MACE-MPA-0 (machine-learned potential) run on rhombohedral Rb3SbTe3 (R3m, rhombohedral) finished: G_VRH = 5.43 GPa, Hill-averaged Young's modulus = 13.84 GPa, single-crystal elastic constant C11 = 14.82 GPa, single-crystal elastic constant C12 = 4.97 GPa, single-crystal elastic constant C13 = 7.55 GPa, single-crystal elastic constant C33 = 28.49 GPa
HSE06+D3(BJ) run on orthorhombic VIn3O4Cl4 (Fmm2, orthorhombic) finished: G_VRH = 27.31 GPa, Hill-averaged Young's modulus = 67.43 GPa, maximum local spin moment = 1.647 μ_B, ν_VRH = 0.235
PBEsol run on trigonal Ga6P5Sb (P3m1, trigonal) finished: G_VRH = 42.13 GPa, Hill-averaged Young's modulus = 106.5 GPa, single-crystal elastic constant C11 = 131.9 GPa, single-crystal elastic constant C12 = 49.99 GPa, single-crystal elastic constant C13 = 37.92 GPa, single-crystal elastic constant C33 = 163.6 GPa
PET-OMat-S (machine-learned potential) run on orthorhombic IrNiSi2 (Pmm2, orthorhombic) finished: G_VRH = 85.38 GPa, Hill-averaged Young's modulus = 224.4 GPa, ν_VRH = 0.314, longitudinal sound speed in the polycrystalline material = 5.624 km/s, speed of sound (shear waves, polycrystal) = 2.927 km/s, θD^el = 416.9 K
PET-OMat-S (machine-learned potential) run on tetragonal La2NiCuC (P4/mmm, tetragonal) finished: G_VRH = 37.59 GPa, Hill-averaged Young's modulus = 98.42 GPa, single-crystal elastic constant C11 = 154.9 GPa, single-crystal elastic constant C12 = 47.74 GPa, single-crystal elastic constant C13 = 33.69 GPa, single-crystal elastic constant C33 = 242.8 GPa
PET-MAD-S 1.6 (machine-learned potential) run on tetragonal Mg6GaAl (P4/mmm, tetragonal) finished: G_VRH = 27.27 GPa, Hill-averaged Young's modulus = 67.75 GPa, single-crystal elastic constant C11 = 70.70 GPa, single-crystal elastic constant C12 = 30.60 GPa, single-crystal elastic constant C13 = 29.82 GPa, single-crystal elastic constant C33 = 72.61 GPa
PET-MAD-S 1.6 (machine-learned potential) run on monoclinic Rb2SrPb2Se4 (C2/m, monoclinic) finished: G_VRH = 8.84 GPa, Hill-averaged Young's modulus = 22.83 GPa, frequency of the highest optical mode at Γ in the computed cell = 179.3 cm^-1, ν_VRH = 0.291, longitudinal sound speed in the polycrystalline material = 2.403 km/s, speed of sound (shear waves, polycrystal) = 1.304 km/s
PET-OMAD-S (machine-learned potential) run on orthorhombic B3P2Sb (Imm2, orthorhombic) finished: G_VRH = 104.0 GPa, Hill-averaged Young's modulus = 248.9 GPa, ν_VRH = 0.197, hardness (Vickers, empirical estimate) = 15.71 GPa, longitudinal sound speed in the polycrystalline material = 7.832 km/s, speed of sound (shear waves, polycrystal) = 4.813 km/s